Computed values

| Compound | Case | Method | d_min(O–Hf) [Å] | Longest O–Hf bond length [Å] | d(O–Mo_ads) [Å] |
|---|---|---|---|---|---|
| clean (-111)-oriented monoclinic HfO2 surface | surface O atom (bonded to 3 Hf, and to Mo of the adsorbate; 1.0 Å below the adsorbate-free surface's top heavy atom) beside intact adsorbed MoO2Cl2, 0.76 nm⁻² coverage | r2SCAN+rVV10 | 2.12 | 2.21 | 2.41 |